DFT results

With rVV10, we obtain for GeBiGaTe4 (C2/m) a density of states within about 0.4 eV of the Fermi level of 0.429 states/eV per atom.
Calculations on V_As⁰ (8-fold site) in K7TaAs4 (Pmn2_1) (24-atom supercell, elemental reference states) with DFT-r2SCAN yield a defect formation energy of 3.72 eV.